First-principles data

* *CHCCH(O)CHCCH + *O → *CHCCHCH(O)CC + *OH on Rh(100): rev-vdW-DF2 (remark: not checked against measurements) ΔE of reaction with adsorbates at infinite separation 0.21 eV